According to DFT (r2SCAN), trigonal Cm2O2Se (space group P-3m1) has a field gradient Vzz (O) of -1.49 ×10²¹ V/m², a field gradient's asymmetry (O) of 0.02, a quadrupole coupling size (O) of 0.923 MHz, a highest NQR line (O) of 0.277 MHz, a field gradient Vzz (Se) of 5.44 ×10²¹ V/m² and a field gradient's asymmetry (Se) of 0.01.